Computed values

| Crystal | Space group | Case | Functional | Remark | Result | observed |
|---|---|---|---|---|---|---|
| Na3SeF | Pm-3m, cubic | - | HSE06 hybrid DFT | - | net spin moment 0.00 μ_B/atom | - |
| In4GeS4 | Pa-3, cubic | - | derived from HSE06, and from the study of self-trapping (r2SCAN, with the carrier's self-interaction removed), with any spin-orbit correction | - | calculated bandgap with any SOC correction, minus the depth of the hole polaron level 1.54 eV | - |
| Nb3LaO6 | P-62m, hexagonal | - | r2SCAN meta-GGA | - | net spin moment 0.00 μ_B/atom | - |
| SnZnAg2Te3S | Cm, monoclinic | - | r2SCAN+rVV10 | - | elongation of the equilibrium morphology 1.05; ECS flatness 1; dominant facet family's share of the equilibrium crystal shape (ECS) area 20 %; average surface energy γ_avg of the Wulff particle 0.43 J/m2; formation energy ΔEf for a 5 nm crystallite -0.165 eV atom⁻¹; equilibrium morphology sphericity 0.95 | - |
| NbSnCrO6 | P42nm, tetragonal | - | HSE06 hybrid DFT | - | calculated smallest direct band-gap energy Eg,dir 3.31 eV | - |
| CdI2-type HfTe2 | - | - | r2SCAN+D4 | - | energy barrier for interlayer sliding 2.29 meV/Å^2; interlayer sliding barrier (at the harder gap if there are two) 2.29 meV/Å^2 | - |
| GaFe5 | Cmmm, orthorhombic | - | r2SCAN meta-GGA | - | volume per atom 12.1 Å^3/atom | - |
| (110)-oriented tetragonal Fe3B surface | I-4, tetragonal | - | RPBE | on (110), next to B and Fe | RPBE activation energy for N2 dissociation from the gas phase 1.46 eV; RPBE transition-state energy for N2 dissociation 1.46 eV; final-state energy EFS for N2 dissociation (adjacent fragments, RPBE) -0.30 eV | - |
| NaLa4Co2Zn2B2 | I4/mmm | - | r2SCAN+rVV10 | - | crystallographic density Dx 5.78 g cm⁻³; formation energy ΔEcp relative to the most competing phases 49 meV atom⁻¹; E_coh 4.27 eV atom⁻¹; density of states at the Fermi energy 0.81 per eV per atom | - |
| PdSe | P42/mmc, tetragonal | - | r2SCAN meta-GGA | - | crystallographic density Dx 7.04 g cm⁻³; formation energy ΔEcp relative to the most competing phases 34 meV atom⁻¹; E_coh 3.67 eV atom⁻¹; density of states at the Fermi energy 0.19 per eV per atom | PdSe (P42/m): density = 7.8 g/cm³ |
| inverse Heusler CoFe2Ge | - | dilute Cu solute | r2SCAN meta-GGA | - | enthalpy of solution of Cu 0.02 eV; Cu solution enthalpy at saturation 0.02 eV; ΔV per Cu atom 1.9 Å^3; ΔH_sol(saturation) − ΔH_sol(elemental reference) 0.00 eV | - |
| ilmenite-type MgGeO3 | R-3 | interstitial H | r2SCAN, against HSE06's band edges | - | donor transition level below the conduction band minimum 0.98 eV; ionisation energy of the defect's deepest level with respect to the closer band edge 0.98 eV; defect formation energy of the +1 hydrogen interstitial at the valence band edge with respect to gaseous H2 -2.02 eV | - |
| In13Hg6MgCu14BS35 | P1, triclinic | - | r2SCANh | - | E_form -0.61 eV atom⁻¹ | - |
| (111)-oriented double perovskite FeMn2SbO6 surface | - | - | r2SCAN+U | - | surface energy 1.26 J/m2 | - |
| TiGe2O6 | P-31m | - | HSE06 hybrid DFT | - | net spin moment 0.00 μ_B/atom | - |
| SnV2O6 | P-31m | neutral O vacancy, O-rich | r2SCAN meta-GGA | - | formation energy E_f 4.03 eV | - |